Computed values

At the DD-PBE0 on HSE06 geometries level, Sn on the Hf site neighboring C on the O site (SnHf–CO) in baddeleyite-type hafnium(IV) oxide (charge -1, spin 1/2, on the O site with 4 Hf at a mean 2.20 Å, about C1 symmetry, nucleus: Sn with 5 O at 2.05 to 2.34 Å and 1 C at 2.06 Å, part of the defect, 2.06 Å from the atom with the most spin) (remark: this charge is never the stable one) shows a N↑ − N↓ in the atom's Voronoi cell of -0.005 electrons. At the PBEsol on HSE06 geometries level, a vacant Si site neighboring P on the Si site (VSi–PSi) in 3C-carborundum (3C polytype, charge -1, spin 1, about Cs symmetry, nucleus: P with 4 C at 1.70 to 1.85 Å, part of the defect, 3.71 Å from the atom with the most spin) shows a N↑ − N↓ in the atom's Voronoi cell of -0.002 electrons.